formula & space group & case & theory & remark & result \\
\hline
bond scission in adsorbed C$_2$H$_5$ yielding CH$_3$CH* + H* on the Ni/Si termination of NiSi(010) (Miller indices for b < a < c) & - & - & optB88-vdW//rev-vdW-DF2 & the same calculation in rev-vdW-DF2 missed its lab check & forward activation barrier from the adsorbed reactant 1.30 eV \\
cleavage of hydrogen from surface-bound SiHI$_3$, with SiI$_3$ and H both staying adsorbed, on NbSi$_2$(10$\bar{1}$2) terminated by silicon & - & - & harmonic transition-state theory on optB88-vdW//rev-vdW-DF2 & the same calculation in rev-vdW-DF2 missed its lab check on barriers; the path may rise further; only an estimate, as no saddle converged & log10 k$_b$ (s⁻¹ per site, unit coverages) at 300 °C 6.7; log10 of the fraction of gas-phase collisions with the surface that lead to reaction at 300 °C 0.0 \\
the gas-phase dissociative ionization e⁻ + BS → B + S⁺ + 2 e⁻ & - & - & ωB97M-V//ωB97X-D3(BJ) & not checked against measurements & 0 K thermochemical threshold energy 16.12 eV \\
Sb on Mo's site in free-standing monolayer 2H-MoTe2 & - & - & hybrid DFT (HSE06) & the defect holds the carrier little better than the perfect sheet does; such values missed their lab check & trap level E$_t$ − E$_v$ (2-/1-) 1.65 eV; trap depth E$_c$ − E$_t$ (2-/1-) -0.08 eV; vacuum-aligned ε(-1/-2) -3.57 eV \\
gas-phase reaction AlMe2I → AlMe2 + I & - & - & ωB97M(2)//PBE0-D3(BJ) & not checked against measurements & bond-breaking enthalpy at 298 K 366.6 kJ/mol \\
aqueous conversion of [Ce(C2O4)2(H2O)4]⁻ (dodecahedral, doublet, ligand bound by 4 carboxyl O) to [Ce(C2O4)2(H2O)3]⁻ (capped octahedral, doublet, ligand bound by 4 carboxyl O) & - & balanced by liquid water; ligand, in any protonation state: oxalate & LC-ωPBE-D3(BJ)/SMD//B3LYP-D4 with no outer waters & not checked against measurements & ΔG° at 25 °C -3.9 kJ/mol \\
the reaction Rh(C2H4)2(acac)* → Rh(C2H4)(acac)* + C2H4* on Rh(111) & - & acac: acetylacetonate & r2SCAN+rVV10//rev-vdW-DF2 & the same calculation in rev-vdW-DF2 missed its lab check; it probably has a faster way to split; DFT didn't follow the whole path; the slab's lower magnetic state isn't used & forward activation barrier from the adsorbed reactant 0.44 eV; apparent activation barrier, referenced to the gas-phase reactant -2.67 eV \\
Au_2 cluster on the clean TaC(100) surface & - & most stable configuration found, no reaction with the surface & RPBE & the same calculation in r2SCAN+rVV10 missed its lab check & E$_b$ = [n E$_{adatom}$/slab − E$_{cluster}$/slab − (n − 1) E$_{slab}$]/n 0.04 eV; binding energy of one atom to the rest of the adsorbed cluster, relative to an isolated adatom (positive if bound) 0.07 eV; energy per atom above the bulk-metal reference 0.35 eV; average energy per atom needed to remove all atoms of the cluster from the surface to vacuum as free atoms 2.11 eV \\
clean C54-TiSi$_2$(001) surface & - & HfCl4 adsorbed on a full inhibitor layer of butanal (bound by butanal → C4H7O* + H*; 3.8 per nm²), surface cell area 1.57 nm² & transition-state theory on optB88-vdW//r2SCAN+rVV10 & not checked against measurements; the inhibitors move aside, over an unknown barrier; the slab has a lower form; with estimated vibrations & activation energy of non-dissociative desorption at 250 °C (Arrhenius) 1.50 eV; decadic logarithm of the molecular desorption rate constant in s⁻¹ at 150 °C -0.2; decadic logarithm of the molecular desorption rate constant in s⁻¹ at 250 °C 3.2; decadic logarithm of the molecular desorption rate constant in s⁻¹ at 350 °C 5.5 \\
formation of neutral [In(OH)$_3$(H$_2$O)$_3$] and H⁺ from the [In(OH)$_2$(H$_2$O)$_4$]⁺ cation in water & - & - & r2SCAN-D4/SMD//B3LYP-D4 with 12 explicit outer waters & the same calculation in ωB97M-V/SMD missed its lab check; the method's mean absolute error on like measurements is 2.6 log units & acid dissociation constant (pKa) at 25 °C 5.5 \\
wurtzite-type AlN with zinc substituted on 8.33% and hafnium on 8.33% of the cation sites & - & (0001) film, in-plane biaxial strain 0%, a single quasi-random Al$_{40}$Zn$_4$Hf$_4$N$_{48}$ configuration & HSE06 on r2SCAN+rVV10 geometries & this method missed its lab check & theoretical band gap (counting any defect levels) 3.73 eV \\
amorphous SiO$_2$ surface bearing 4.1 OH groups per nm² & - & reaction O-H* + HfCl4 → O-HfCl3* + HCl at a full inhibitor layer of tris(dimethylamino)(methyl)silane (bound by SiMe(NMe2)3 + H* → SiC5H15N2* + C2H7N; 1.4 per nm²), less one molecule per cell,, 1.45 nm² supercell, gas pressure 10 Pa & transition-state theory on ωB97M-V//r2SCAN+rVV10 & not checked against measurements; one patch of a glass that a learned potential made; the slab has a lower form; with estimated vibrations & Arrhenius activation energy for reaction from the adsorbed state (250 °C) 0.73 eV; log k (base 10, k in s⁻¹) for the surface reaction from the adsorbed state at 250 °C 6.1; decadic logarithm of the reverse reaction rate constant, k in s⁻¹, at 250 °C 8.8; Arrhenius activation energy for product desorption into the gas phase at 250 °C 0.42 eV; log10 of the rate coefficient for desorption of the gaseous product in s⁻¹ at 250 °C 11.5; log10 of the reaction probability per impingement at T = 250 °C 0.0 \\
an isolated pair of neutral Co and Ge atoms & - & lowest electronic state found, relative to the separate atoms & scalar-relativistic Hartree-Fock & not checked against measurements & interatomic potential at 0.25 Å 9015.7 eV; interatomic potential at 0.3 Å 5874.7 eV; interatomic potential at 0.35 Å 4016.4 eV; interatomic potential at 0.4 Å 2698.8 eV; interatomic potential at 0.45 Å 1866.6 eV; interatomic potential at 0.5 Å 1333.8 eV \\
Ga dangling bond back-bonded to three N atoms near the interface of SiO$_2$ on the polar faces of GaN & - & 0.7 Å into the GaN from interface 1, the Ga face, (0001), of GaN against SiO2, total charge 0, reaction: Ga-H + H2O → Ga-OH + H2 & r2SCAN+rVV10 & one path at one site in one model; an end point may not be fully relaxed; not checked against measurements & reactant-state energy measured from the neutral passivated site and a gas-phase H$_2$O molecule at infinite separation -2.01 eV \\
YSi & Cmcm & Y$_\text{i}$ center & PBEsol + defect scattering theory & not checked against measurements & Δρ$_0$,avg/c in the dilute limit 50.1 μΩ cm per at.% \\
layered hexagonal (held flat) Al0.67Sc0.33N with Ga on 16.7% of the cation sites & - & clamped to the wurtzite phase's (0001) plane at -1% biaxial strain, one quasi-random Al24Sc16Ga8N48 cell & DFT (PBEsol) & not checked against measurements & energy relative to the wurtzite film 296.9 meV per formula unit \\
Ru & P6$_3$/mmc & Se$_\text{Ru}$ center & RPBE + defect scattering theory & - & Δρ$_0$,avg/c in the dilute limit 9.90 μΩ cm per at.% \\
Al(CH3CH(CH2)CH3)2(CH3CH(CH3)O) adsorbed on Al-terminated γ-TiAl(110) & - & - & rev-vdW-DF2 & some starts fell apart, so it may be short-lived & adsorption-induced change in zero-point energy 0 eV; Bader charge on the adsorbate (net) -0.94 e; adsorbate-induced work function change, one adsorbate per 1.83 nm² -0.39 eV; highest-frequency harmonic mode of the adsorbate 3031 cm-1 \\
InGaZnO$_4$ in the amorphous state & - & O atom (bonded to 2 In and 1 Zn; 3.45 Å from the defect) at interstitial H (charge +1; as a hydroxyl; nearest metals In at 2.5 Å, In at 2.7 Å, In at 2.7 Å, Ga at 2.7 Å and Ga at 2.8 Å) & DFT (r2SCAN) & not checked against measurements; a learned potential made the glass; without the cell's charged background, about 0.2 eV higher per unit of positive charge; with the core hole its sign may differ & initial-state O 1s binding energy relative to the average for oxygen in the defect-free film -0.19 eV; O 1s binding energy shift in the initial-state approximation, relative to the same atom without the defect 0.19 eV \\
hydroxylated monoclinic HfO2(-111), with 2.3 terminal OH and 2.3 bridging OH per nm² & - & F atom (bonded to C, and to Hf of the surface) of intact adsorbed CF4, coverage 0.76 per nm² & HSE06 ΔSCF on r2SCAN+rVV10 geometries & its lab check passed, but had no case like this & F 1s core ionization energy (relative to the vacuum level of the surface with no adsorbate, calibrated using one experimental peak) 694.45 eV \\
a-InZnO (In:Zn = 1:5) & - & O atom (neighbours Zn at 1.93 Å (which has 4 O), Zn at 1.96 Å (4 O), Zn at 1.98 Å (4 O), Zn at 2.07 Å (4 O); 2.62 Å from the defect) at interstitial H (charge 0; as H on metal; nearest metals Zn at 1.7 Å, Zn at 1.8 Å, Zn at 2.1 Å, Zn at 3.0 Å and Zn at 3.1 Å) & HSE06 on r2SCAN geometries & a learned potential made the glass; the structure isn't a minimum in HSE06; this form is never the stable one in HSE06 & isotropic ¹⁷O hyperfine constant a$_{iso}$ -14.3 MHz; smallest-magnitude ¹⁷O A-tensor principal component 2.8 MHz; ¹⁷O hyperfine coupling A$_{yy}$ (intermediate-magnitude principal value) 3.1 MHz; principal ¹⁷O HFCC (largest in magnitude) -48.7 MHz \\
gas-phase dissociation Se(NEtMe)(OH) → Se(NEtMe) + OH & - & - & PBE0-D3(BJ)//ωB97X-D3(BJ) & not checked against measurements & BDE at 0 K 2.49 eV \\
an O vacancy with added H and F near the interface of amorphous SiO2 on amorphous InGaZnO4 (model 2) & - & 0.4 Å into the amorphous SiO2 from interface 1 & hybrid DFT (HSE06) & one site in one model; includes a wider rearrangement of the stack; its depth differs with its charge; not checked against measurements & passivation energy relative to H$_2$ and F$_2$ molecular reservoirs (negative = exothermic), E$_F$ at midgap of amorphous InGaZnO$_4$ -7.00 eV; passivation reaction energy (negative if exothermic) from HF (Fermi level at mid-gap of amorphous InGaZnO4) -4.10 eV \\
an isolated pair of neutral O and Rb atoms & - & lowest electronic state found & scalar-relativistic r2SCAN & - & energy of the highest occupied orbital at an internuclear distance of 0.15 Å -4.44 eV; energy of the highest occupied orbital at an internuclear distance of 0.2 Å -4.43 eV; energy of the highest occupied orbital at an internuclear distance of 0.25 Å -3.96 eV; energy of the highest occupied orbital at an internuclear distance of 0.3 Å -4.01 eV; energy of the highest occupied orbital at an internuclear distance of 0.35 Å -4.26 eV; energy of the highest occupied orbital at an internuclear distance of 0.4 Å -4.51 eV \\